Simulation summary

compound  symmetry  system  theory  remark  result
AlN, layered hexagonal, buckling suppressed by constraint, Hf dopant on 12.5% and compensating V_cation on 4.17% of cation sites  -  stress-free, Al40Hf6N48 SQS supercell, one configuration  DFT-r2SCAN  not checked against measurements  lattice constant a 3.349 Å; lattice constant c 4.245 Å
amorphous InGaZnO4  -  O atom (bonded to 1 In, 1 Ga and 1 Zn; 3.83 Å from the defect) at interstitial H (charge -1; as H on metal; nearest metals Ga at 1.6 Å, Zn at 1.8 Å, Zn at 2.9 Å, Ga at 3.1 Å and Zn at 3.5 Å)  HSE06 on r2SCAN geometries  such values missed their lab check; a learned potential made the glass; usually not the lowest form at this charge; includes a lasting rearrangement of the glass  quadrupole coupling C_Q of ¹⁷O 5.25 MHz
GaAs  F-43m  Sc on Ga's site at the intrinsic stacking fault on (111), charge 0, relative to its site in the bulk  PBEsol on rescaled r2SCAN geometries (VASP)  not checked against measurements  site energy (0.4 Å from the fault's middle towards the cation face, in hexagonal stacking) -0.123 eV; site energy (2.9 Å from the fault's middle towards the anion face, in hexagonal stacking) -0.072 eV
formation of cyclo[C(CH2CH3)CH2CH2CHCH]* and H* from cyclo[C(CH2CH3)CH2CH2CH2CH]* on the NiAl(110) facet with Al/Ni termination  -  -  harmonic transition-state theory on rev-vdW-DF2  this method missed its lab check on barriers  log10 of the forward rate constant in s⁻¹ (200 °C) 2.3; log10 of the forward rate constant in s⁻¹ (300 °C) 4.2; log10 of the forward rate constant in s⁻¹ (400 °C) 5.5; log10 of the backward rate constant in s⁻¹ (300 °C, per site at unit coverages) 8.2; log10 of the reaction probability per collision from the gas (300 °C) -6.8
HfSiO4 glass  -  one Ne atom, most favorable site in one cell, center to nearest glass atom 3.04 Å before insertion, shortest contact after insertion 3.05 Å for Ne–O  r2SCAN on r2SCAN+rVV10 geometries  not checked against measurements; a learned potential made the glass  solution energy (from the free gas, negative if bound) -0.07 eV
4H-SiC  -  H_i-H_i complex, energetically preferred configuration in each charge state  DFT-r2SCAN  the pair may not be bound; not checked against measurements  transition level above valence band (+2/0) 0.43 eV; pressure coefficient of the transition level's height above the valence band (+2/0) -6 meV/GPa; pressure coefficient of the transition level's depth below the conduction band (+2/0) 8 meV/GPa
H-terminated Ge(001)-(2×1) except at the reaction site  -  reaction SiHCl3(g) → SiHCl2* + Cl* (dissociative adsorption; SiHCl2 goes to the Ge atom and Cl to the Si atom) at the two atoms of one dimer (bare Ge and bare Si), surface supercell of 2.56 nm²  HSE06-D3(BJ)//r2SCAN+rVV10  not checked against measurements  adsorption energy before reaction (negative if bound) -0.63 eV; reaction energy (from the separated reactants to the product) -2.33 eV
gaseous O3  -  name: ozone  binary-encounter-Bethe (BEB) theory on Hartree-Fock orbitals with an ωB97M-V threshold  not checked against measurements; its ionization threshold is unsure; spin-contaminated  total electron-impact ionization cross section at 200 eV 3.49 Å²; total electron-impact ionization cross section at 500 eV 2.30 Å²; total electron-impact ionization cross section at 1000 eV 1.46 Å²
c-BAs  -  Ga_B  DFT-HSE06  -  only stable charge 0.00 e
hexagonal Ru  P63/mmc  interstitial B diffusion, ∥ [001] (fastest axis), P_B2H6 = P_H2 = 1 bar, dilute behavior assumed, formation of compound phases excluded  r2SCAN+rVV10 + harmonic transition-state theory on rescaled r2SCAN geometries and vibrations  the same calculation in r2SCAN missed its lab check on diffusivities  log10 of the permeability in atoms/(m s) (100 °C) -7.9
c-BN  -  Na_i, charge state +1, free-carrier scattering neglected, defect concentration 1 × 10²⁰ cm⁻³  PBEsol (partly with r2SCAN force constants) + T-matrix and Boltzmann transport  the same calculation in r2SCAN missed its lab check on dopants that give free carriers; the defect's scattering is probably a little low  lattice thermal conductivity at 300 K (free paths limited by boundaries to 20 nm) 49.5 W/(m K); lattice thermal conductivity at 300 K (free paths limited by boundaries to 100 nm) 104 W/(m K); lattice thermal conductivity at 300 K (free paths limited by boundaries to 1000 nm) 178 W/(m K)
H2PO4⁻-induced splitting of Sn(OH)3-OSn(OH)3 (SnO2 model cluster) at its Sn–O bond under aqueous conditions  -  explicit solvation by 3 further H2O, 1 mol dm⁻³ etchant, mechanism in which the metal first coordinates the new ligand  LC-ωPBE-D3(BJ)/SMD//B3LYP-D4  this method missed its lab check; the metal has fewer neighbors than in many solids, so may react far more easily than its film; the metal may hold too few waters; ωB97M-V's barriers on metals are below measured ones; forms with a further bridge, which can be much lower, were left out  Gibbs energy barrier at 25 °C (largest rise from the reactants or any minimum reached first) 43.5 kJ/mol; log10 of the Eyring rate per bond in s⁻¹ (25 °C, 1 mol/L of etchant) 5.2